Formula	Symmetry	System	Functional	Remark	Surface energy [J m-2]
tetragonal ZnAlON	I41md	(001) face	r²SCAN	may be polar	1.24
tetragonal ScAl7P8	P-4m2	(100) face	r²SCAN	-	1.00
cubic ThCoSb	F-43m	(210) face, spin polarisation off	r²SCAN	may be polar	1.26
tetragonal PtSe	P42/mmc	(102) face	r²SCAN	may be polar	0.85
rhombohedral FeCoSi4	R-3m	(0001) face	r²SCAN	-	1.49
monoclinic Bi2O2(SO4)	C2/c	(20-1) face	r²SCAN	-	0.48
triclinic B2NOF7	P1	(010) face	r2SCAN+rVV10	-	0.21
BeSiN2	P-42c	(102) surface	r2SCAN+rVV10	may be polar	3.36
monoclinic Ca3AgSn3	C2/m	(001) face	r²SCAN	-	0.68
orthorhombic Ag2AuGe	Pmm2	(101) face	r²SCAN	-	0.66
orthorhombic ThMnB4	Pbam	(110) face	r²SCAN	-	2.47
Li2Ba4SrGa2P4H2S2	Pm	(102) surface	r²SCAN	-	0.40
Na3BSe3	C2/c	(110) surface	r²SCAN	-	0.26
trigonal Ti3Mo4C7	P3m1	(01-12) face	r²SCAN	-	2.79
orthorhombic LiMgH3	Pnma	(010) face	r²SCAN	-	0.52
cubic BaSrGaNbO6	F-43m	(100) face	r²SCAN	-	1.22
hexagonal BaCu2	P6/mmm	(11-22) face	r²SCAN	-	0.63
monoclinic CsCdTe2	P21/c	(101) face	r2SCAN+rVV10	perhaps lowered by a distortion	0.20
HfNb4Mo	P4/mmm	(001) surface	PBEsol	-	2.14
triclinic HgVO3	P-1	(011) face	r²SCAN	-	0.25
orthorhombic GeClF	Pnma	(201) face	r²SCAN	-	0.12
orthorhombic Bi2MoO6	Aea2	(111) face	r²SCAN	-	0.58
trigonal LiGa3SnP4	P3m1	(11-20) face	r2SCAN+rVV10	-	0.96
trigonal KCoPt2O6	P-31m	(0001) face, spin polarisation off	r2SCAN+U	-	0.38
trigonal Al2Ti2SnSi2O13	P312	(11-22) face	r²SCAN	-	1.34
BaBe5	P6/mmm	(10-10) surface	PBEsol	-	0.50
monoclinic Ta4As3	C2/m	(10-1) face	r2SCAN+rVV10	-	1.07
tetragonal FeIn	P4/mmm	(111) face	r²SCAN	-	0.84
monoclinic TiGeO4	P2/c	(11-1) face	r²SCAN	-	0.99
cubic FeNiSb6	Pn-3	(201) face, spin polarisation off	r²SCAN	-	0.95
monoclinic InWO4	C2/m	(310) face	r2SCAN+U	-	0.94
Mn5Sn7	I4mm	(301) surface	r²SCAN	-	0.78